Simulation summary

Crystal & Symmetry & Case & Method & Lattice thermal conductivity [W/(m K)] & Isotopically pure lattice thermal conductivity [W/(m K)] & Lattice thermal conductivity in 100 nm grains [W/(m K)] & Lattice thermal diffusivity [mm²/s] & Isochoric heat capacity [MJ/(m³ K)] & Heat capacity weighted anharmonic linewidth percent of frequency \\
\hline
Nd3AgSiS7 & P63 & at 300 K & r²SCAN & 2.2 & 2.3 & 1.6 & 1.3 & 1.68 & 1.9 \\